First-principles data

Task: estimate the r²SCAN result for the barium neodymium zinc oxide BaNd₂ZnO₅ (#140).
Answer: hole polaron level above the VBM 1.32 eV and EST (hole) 0.392 eV

Task: estimate the r²SCAN result for the copper scandium oxide Cu₅Sc₅O₁₃ (#1).
Answer: maximum local magnetic moment 0.56 μB, saturation magnetization 0.00 T and FM stabilisation energy against the most favourable competing order -4 meV per magnetic atom

Q: What does r²SCAN give for the (10-11) surface of AlB2-type HfB2 (P6/mmm) (remark: on (10−11), next to B and Hf)?
A: The dissociative adsorption barrier of gas-phase N₂ (r2SCAN) is 0.23 eV and the dissociative chemisorption energy of N₂ with fragments on neighbouring sites at the r²SCAN level is -3.44 eV.

Task: estimate the r²SCAN result for the praseodymium terbium silicide Pr₂Tb₃Si₄ (#14).
Answer: bulk modulus B0 76 GPa

Task: estimate the r2SCAN+rVV10 result for Bi₄As₃Se (#6).
Answer: total magnetic moment per atom 0.00 μ_B/atom

Q: What does r2SCAN+rVV10 give for the sodium silver aluminum phosphide Na₂AgAlP₂ (#64)?
A: The density is 3.47 g/cm³, the energy relative to competing phases is 19 meV atom⁻¹ and the cohesive energy of the solid is 3.23 eV per atom.

Task: estimate the r²SCAN result for LiMgPdSn-type TiFeCoAl.
Answer: average volume per atom 11.9 Å3/atom

Task: estimate the r²SCAN result for a (011̄2) slab of RbK₂ScV₂O₈ (#164).
Answer: surface formation energy 0.53 J/m2